Q: What does r2SCAN+rVV10 give for Li2SiS3 (space group Cmc21)?
A: The energy of formation is -1.2 eV per atom.

Q: What does r2SCAN give for Pb1 Pt1 Te1 (space group P213, No. 198)?
A: The energy of formation is -0.4 eV per atom.

Task: estimate the r2SCAN0 result for Cs2Hf2O5 (space group C2/m).
Answer: energy of formation -3.0 eV per atom

Q: What does PBEsol give for Ag2 Au3 Zn3 (space group P4mm, No. 99)?
A: The energy of formation is -0.2 eV per atom.

Task: estimate the r2SCAN+rVV10 result for Ba1 Cu2 S4 Si1 (space group I222, No. 23).
Answer: energy of formation -1.1 eV per atom

Task: estimate the r2SCAN result for Hf3 Lu4 O12 (space group P-1, No. 2).
Answer: energy of formation -3.8 eV per atom

Q: What does r2SCAN give for As1 Cd1 P1 (space group I212121, No. 24)?
A: The energy of formation is -0.1 eV per atom.

Task: estimate the r2SCAN result for CrNi12Si3 (space group P4/mmm).
Answer: energy of formation -0.3 eV per atom